{"compound": "bare CoSi2(111), ending in a Si-Co-Si trilayer", "system": "surface Si atom (bonded to 3 Co, and to Cl and Mo of the adsorbate; 0.3 Å above the adsorbate-free surface's top heavy atom) beside reacted MoCl5 (split into Cl3Mo (on Co and Si), Cl (on Co and Si) and Cl (on Si)), coverage 0.91 per nm²", "method": "r2SCAN+rVV10", "remark": "other products may be lower", "min. Si-Co bond distance [Å]": 2.19, "maximum Si–Co bond length [Å]": 2.42, "Si(surface)-Cl(adsorbate) bond distance [Å]": 2.25, "Si(surface)-Mo(adsorbate) bond distance [Å]": 2.46}